{"formula": "PdRhTe3", "sg": "Cmc21", "xc": "r²SCAN", "imaginary part of the interband dielectric function at 0.5 eV": 46, "imaginary part of the interband dielectric function at 0.75 eV": 32, "imaginary part of the interband dielectric function at 1 eV": 29, "imaginary part of the interband dielectric function at 1.25 eV": 26, "imaginary part of the interband dielectric function at 1.5 eV": 20, "imaginary part of the interband dielectric function at 2 eV": 18}